PBE+D3(BJ) run on TiMo2ReS8 (P3m1) finished: volume = 17.4 Å^3/atom